{"formula": "monoclinic Ag₂Zn₃Ga₂(001) surface", "sg": "C2/m", "case": "19.6 Å thick", "xc": "HSE06", "average DOS within approximately ±0.2 eV of the Fermi level [states/eV per atom]": 0.266}
{"formula": "tetragonal PtGaAl₄(110) surface", "sg": "I4₁/amd", "case": "6.3 Å thick", "xc": "HSE06", "remark": "doubtful: it includes the strain energy of another functional's geometry", "surface energy σ [J m⁻²]": 1.3}
{"formula": "tetragonal AgCuAl₂Se₄", "sg": "I4̄2m", "xc": "HISS+SOC", "calculated bandgap [eV]": 2.1}
{"formula": "TiIr2Ga", "sg": "I4/mmm", "case": "neutral B interstitial, 32-atom cell", "xc": "r2SCAN-L", "average DOS within approximately ±0.4 eV of the Fermi level [states/eV per atom]": 0.292}
{"formula": "TeSe2", "sg": "R-3m", "case": "sheet, 3 layers", "xc": "rVV10", "calculated Eg (direct) [eV]": 0.450}
{"formula": "orthorhombic ordered Sn₀.₂₅Ge₀.₇₅(001) surface", "sg": "Cmcm", "case": "8.3 Å thick hydrogen-passivated film", "xc": "HISS", "remark": "doubtful: this k-mesh is coarse for a metal", "E_vac − E_CBM [eV]": 3.3}
{"formula": "tetragonal TiTaWRu", "sg": "P4mm", "xc": "PBEsol", "elastic Debye temperature θD [K]": 358.3}
{"formula": "cubic IrAsTe(001) surface", "sg": "P2₁3", "case": "12.3 Å thick", "xc": "HSE06", "surface energy σ [J m⁻²]": 1.2}
{"formula": "tetragonal Mg₂Rh₂Si", "sg": "P4/mbm", "xc": "r2SCAN", "average DOS within approximately ±0.4 eV of the Fermi level [states/eV per atom]": 0.378}
{"formula": "tetragonal Fe₅Pt₃Pd₂(110) surface", "sg": "P4/mmm", "case": "7.6 Å thick", "xc": "HSE06", "remark": "doubtful: it includes the strain energy of another functional's geometry", "surface energy σ [J m⁻²]": 1.8}
{"formula": "orthorhombic TiIrSi", "sg": "Pnma", "case": "Hf_Ti, doped with 25% hafnium", "xc": "LDA", "average DOS within approximately ±0.4 eV of the Fermi level [states/eV per atom]": 0.620}
{"formula": "orthorhombic W₂MoVO₈(010) surface", "sg": "Cmm2", "case": "6.8 Å thick", "xc": "PBEsol", "vacuum work function [eV]": 5.5}
{"formula": "tetragonal Sc₂Pd₂Pb", "sg": "P4/mbm", "case": "Al_Pb, 1 in every 6 substituted", "xc": "HSE06", "average DOS within approximately ±0.4 eV of the Fermi level [states/eV per atom]": 0.436}
{"formula": "δ-AuSn", "sg": "P63/mmc", "case": "Pd substituting for Au, 1 in 16", "xc": "HSE03", "average DOS within approximately ±0.4 eV of the Fermi level [states/eV per atom]": 0.304}
{"formula": "Zr3S2Se4", "sg": "C2/m", "case": "sheet, 2 layers", "xc": "rVV10", "calculated bandgap [eV]": 0.5}
{"formula": "Pd₂Au₆Al", "case": "film with its surfaces parallel to the (100) planes, thickness ≈ 14 Å, indices referred to the ordered cell, Pt substituted for the outermost Au", "xc": "PBEsol", "average DOS within approximately ±0.2 eV of the Fermi level [states/eV per atom]": 0.419}
{"formula": "CaPS3", "sg": "R-3", "case": "sheet, 2 layers", "xc": "r2SCAN+D3(BJ)", "valence band maximum below the vacuum level [eV]": 7.1}
{"formula": "trirutile Ta₂VO₆", "case": "Zr_Ta, 1 in every 8 substituted", "xc": "HSE06", "remark": "not the ground state", "calculated widest DOS gap near the Fermi level EF [eV]": 0.938, "calculated highest occupied to lowest unoccupied eigenvalue gap [eV]": 0.000, "total spin moment per cell [μB]": 11, "maximum spin magnetic moment on a single atom [μB]": 2.245}
{"formula": "hexagonal FrYO₂(112̄0) surface", "sg": "P6₃/mmc", "case": "5.3 Å thick", "xc": "HSE06", "E_vac − E_CBM [eV]": 1.1}
{"formula": "AgInBi", "sg": "F-43m", "case": "(110) surface, 7.2 Å film", "xc": "PET-OMAD-S (machine-learned potential)", "surface energy σ [J m⁻²]": 0.5}
{"formula": "tetragonal YCuP", "sg": "I4₁md", "xc": "r2SCAN", "lattice constant a [angstrom]": 3.924, "unit cell dimension c [angstrom]": 13.65, "crystallographic density Dx [g cm⁻³]": 5.795, "average nearest-neighbor distance [angstrom]": 2.505, "shortest interatomic distance d_min [angstrom]": 2.260}
{"formula": "monoclinic Cr₂MnZnF₈(100) surface", "sg": "C2/m", "case": "10.2 Å thick", "xc": "HISS", "remark": "not the ground state", "valence band maximum below the vacuum level [eV]": 4.5}
{"formula": "monoclinic LaZnF₅", "sg": "C2/c", "case": "V_La×, 28-atom host supercell, chemical potentials taken from the elemental phases", "xc": "vdW-DF-cx", "remark": "doubtful: it includes the strain energy of another functional's geometry", "formation energy [eV]": 18.7}
{"formula": "rhombohedral Nb₂Mo₃(112̄0) surface", "sg": "R3̄m", "case": "9.0 Å thick", "xc": "r2SCAN", "calculated bandgap [eV]": 0.0}
{"formula": "tetragonal MgPt₆Sn", "sg": "P4/mmm", "case": "Pt_Sn×, 32-atom host supercell, chemical potentials taken from the elemental phases", "xc": "MACE-MPA-0 (machine-learned potential)", "formation energy [eV]": 1.8}
{"formula": "monoclinic Mg₄CdZnSe₆", "sg": "P2/m", "xc": "HSE06", "calculated widest DOS gap near the Fermi level EF [eV]": 1.502, "calculated highest occupied to lowest unoccupied eigenvalue gap [eV]": 1.502}
{"formula": "monoclinic NbMoSe₂Te₂", "sg": "Cm", "xc": "LDA+SOC", "average DOS within approximately ±0.2 eV of the Fermi level [states/eV per atom]": 0.689}
{"formula": "orthorhombic Pb₃CdS₄", "sg": "Imm2", "case": "V_S× (next to 2 Cd and 3 Pb), 24-atom host supercell, chemical potentials taken from the elemental phases", "xc": "MS0", "remark": "doubtful: it includes the strain energy of another functional's geometry", "formation energy [eV]": 2.0}
{"formula": "KCO2H", "sg": "Cmcm", "case": "(100) surface, 11.7 Å film", "xc": "HSE06", "geometric slab thickness excluding atomic radii [angstrom]": 10.89, "shortest interatomic distance d_min [angstrom]": 1.107}
{"formula": "tetragonal SrScAs", "sg": "P4/nmm", "case": "V_Sc×, periodic cell with 48 atoms", "xc": "PBEsol", "average DOS within approximately ±0.4 eV of the Fermi level [states/eV per atom]": 0.926}
{"formula": "tetragonal TiIrRhIn", "sg": "I4̄m2", "case": "Mg_In, 1 in every 8 substituted", "xc": "HSE06", "average DOS within approximately ±0.4 eV of the Fermi level [states/eV per atom]": 0.221}
{"formula": "orthorhombic CuSbSnS₄", "sg": "Imma", "case": "Ti_Sn, 1 in every 4 substituted", "xc": "PBEsol", "average DOS within approximately ±0.4 eV of the Fermi level [states/eV per atom]": 0.263}